Simulation summary

[PBE] Zr-Ga-Al compound ZrGa₃Al in No. 123: calculated E_g = 0.00 eV
[HSE06] rubidium nickel phosphide (Rb₂NiP₂) in No. 62: calculated E_g = 2.01 eV
[r2SCAN+D4] F₈PtXe in No. 2: calculated E_g = 2.10 eV
[r2SCANh] MgCd3B4O10 in P1: calculated E_g = 3.99 eV
[PBE] zirconium bromide (ZrBr) in No. 166: calculated E_g = 0.00 eV
[HSE06] silver copper bromide (AgCuBr₄) in No. 2: calculated E_g = 0.15 eV
[HSE06] potassium cadmium scandium telluride (KCdScTe₃) in No. 63: calculated E_g = 1.82 eV
[DD-RSH-CAM with spin-orbit coupling] strontium silver arsenide (SrAgAs) in No. 194: calculated E_g = 0.40 eV
[r²SCAN] AcO₆Ra₂Sb in No. 225: calculated E_g = 4.24 eV
[an optimally tuned hybrid with spin-orbit coupling] lanthanum silver oxide (LaAgO₂) in No. 166: calculated E_g = 4.69 eV
[DD-r2SCANH with spin-orbit coupling] potassium silver sulfide (KAg₃S₂) in No. 12: calculated E_g = 1.33 eV
[DD-r2SCANH] BF₄Li in No. 63: calculated E_g = 15.99 eV
[r²SCAN] gadolinium telluride (GdTe₂) in No. 71: calculated E_g = 0.00 eV
[HSE06] Be2CoO3 in Cmc21: calculated E_g = 4.88 eV
[r2SCAN+rVV10] cesium gold sulfide (CsAu₃S₂) in No. 63: calculated E_g = 2.30 eV
[HSE06] thallium bismuth oxide (TlBiO₃) in No. 148: calculated E_g = 2.05 eV
[r²SCAN] Nb-Mn-Ru compound NbMnRu₂ in No. 225: calculated E_g = 0.00 eV
[PBE] cesium manganese vanadium chloride (Cs₂MnVCl₆) in No. 225: calculated E_g = 0.81 eV
[r2SCAN+rVV10] KGdGeS4 in P21: calculated E_g = 2.72 eV
[r2SCAN+U] cesium vanadium fluoride (Cs₄V₃F₁₀) in No. 12: calculated E_g = 2.79 eV
[r²SCAN] europium cadmium arsenide (Eu₂CdAs₂) in No. 36: calculated E_g = 0.00 eV
[HSE06] IrPS in No. 29: calculated E_g = 2.54 eV
[HSE06] CaNO₂Ta in No. 24: calculated E_g = 2.26 eV [measured: CaNO2Ta (Pnma): optical gap = 2.4 eV (powder, diffuse reflectance onset)]
[HSE06] rubidium tantalum selenide (RbTaSe₃) in No. 186: calculated E_g = 0.25 eV